DFT results

Q: What does DFT-PBEsol give for IrCu4 in Immm (on the lattice of IrNi4)?
A: The average DOS within approximately ±0.2 eV of the Fermi level is 0.673 states/eV per atom.

Task: estimate the DFT-r2SCAN result for ordered Ta0.5Nb0.5N in Pc.
Answer: volumetric mass density 11.56 g/cm³, nearest-neighbor distance averaged over all atoms 2.214 Å, lattice parameter a 4.108 Å, b 4.108 Å, unit-cell edge length c 5.535 Å and interaxial angle β in the conventional cell 111.8 degrees

Task: estimate the DFT-PBEsol result for Ti3CoS6 in R3 (R3 order with 55% unlike pairs).
Answer: calculated bandgap energy 0.00 eV
Experiment gives Co0.3333TiS2 (alloy) a band gap of 0 eV (a metal, no gap).

Task: estimate the DFT-r2SCAN result for a free-standing 2D crystal of CrOCl (chromium(III) oxychloride).
Answer: maximum atom-resolved spin moment 2.914 μB

Q: What does PET-MAD-S 1.6 (machine-learned potential) give for Rb2MgGeS4 in I-42m (remark: without LO-TO splitting)?
A: The top zone-centre optical mode is 390 cm^-1.

Task: estimate the DFT-PBEsol result for HfZrMo4O16 in C2 (+0.5% biaxial strain in the (001) plane).
Answer: onset energy of strong light absorption (abs. coeff. 10/μm) 3.333 eV, optical reflectance for 589 nm light 19.68 %, real part of the complex refractive index at 589 nm 2.595, extinction coefficient k at 589 nm 0.000, real part of the complex refractive index at 193 nm 2.152 and extinction coefficient k at 193 nm 1.251

Q: What does DFT-r2SCAN give for LaY3Hf4O14 in R-3m (-1% biaxial strain in the (0001) plane)?
A: The electron band mass is 0.69 m0.

Q: What does HSE06@PBE give for MgPbSSe in P-6m2 (+0.8% biaxial strain in the (0001) plane)?
A: The calculated bandgap energy is 1.21 eV.

Task: estimate the HSE06+D3 result for BSe (boron monoselenide) in R-3m (at 3 GPa).
Answer: volume per atom 15.1 Å³ per atom

Q: What does DFT-r2SCAN give for VPtAl in P63/mmc (no spin)?
A: The calculated bandgap energy is 0.00 eV.

Q: What does DFT-PBEsol give for PuOs2Ge2 in I4/mmm?
A: The average DOS within approximately ±0.2 eV of the Fermi level is 2.008 states/eV per atom, the degree of spin polarisation around EF is 72.76 % and the maximum atom-resolved spin moment is 5.036 μB.

Q: What does DFT-r2SCAN give for Cd3Be5Se4Te4 in R3m?
A: The volume per atom is 24.2 Å³ per atom.

Q: What does DFT-r2SCAN give for Fe4Co5 in I4/mmm?
A: The volume per atom is 11.4 Å³ per atom.

Task: estimate the LDA+U result for RbCoO2 in P63/mmc.
Answer: lowest optical phonon frequency at Γ (imaginary shown as negative) 81.44 cm^-1

Task: estimate the DFT-HSE06 result for Na2NbVS4 in P-6m2.
Answer: calculated bandgap energy 0.54 eV

Task: estimate the DFT-PBEsol result for Au12Zn3Cu in Im-3m (+2.4% biaxial strain in the (001) plane) (remark: doubtful: the k-mesh, or the interpolation on it, may be too coarse).
Answer: average DOS within approximately ±0.4 eV of the Fermi level 0.320 states/eV per atom